compound & space group & system & theory & remark & result \\
\hline
InAl7As8 & Pmm2 & - & PBEsol+D3(BJ) & doubtful & electron effective mass 0.43 m_0 \\
monoclinic RuAgCu$_2$ & P2/m & on the lattice of NiAgCu2 & PBEsol & - & calculated electronic band gap 0.00 eV \\
rhombohedral Sn$_3$CuAg$_2$ & R-3c & - & rMS-RPBEl & doubtful: it includes the strain energy of another functional's geometry & heat of formation 0.00 eV per atom \\
ZnMn2TiO6 & R3 & +0.75% biaxial strain in the (0001) plane & r2SCAN & doubtful & hole conductivity effective mass (directional harmonic mean) 3.104 m_0 \\